compound; symmetry; case; functional; remark; result
davemaoite (calcium metasilicate); Pm-3m; -; DSH; -; calculated direct gap Eg,dir 8.368 eV
In2Ga2AlP5; I-4m2; -; r²SCAN; -; "density 4.095 g/cm3; mean nearest-neighbour (NN) spacing 2.411 Å; lattice constant a 3.976 Å; lattice parameter c 28.27 Å; average of the 4 shortest interatomic distances from the P site 2.441 Å"
Ru2CuZn; P4mm; -; PBEsol; without LO-TO splitting; highest-frequency Γ mode without LO–TO splitting 283 1/cm
Ti3Te; Pm-3m; -; PBEsol+DMFT; -; "largest long-lived d-shell local moment in the paramagnetic state 0.313 μB; largest instantaneous d-shell moment m_inst 1.675 μB; quasiparticle mass enhancement 1.349"
elpasolite Cs2NaYBr6; -; -; rSCAN; -; calculated bandgap energy 4.70 eV
V4CN3; Cmm2; -; PBEsol; -; bulk modulus B0 346 GPa
GeSi2; I-4m2; -2% equibiaxial strain in (001); HSE06; -; calculated direct gap Eg,dir 1.293 eV
ordered NaLaSe1.5S0.5; Cm; -; r²SCAN; -; "density 4.421 g/cm3; mean nearest-neighbour (NN) spacing 2.983 Å; lattice constant a 13.91 Å; lattice constant b 4.334 Å; lattice parameter c 7.508 Å; angle β between the conventional lattice vectors a and c 100.4 deg"